Simulation summary

- Hf6PdTe2 (hafnium palladium telluride) (P-62m, hexagonal): r2SCAN meta-GGA average QTAIM atomic volume of Hf 17.9 Å3, average QTAIM atomic volume of Pd 23.9 Å3, average QTAIM atomic volume of Te 29.1 Å3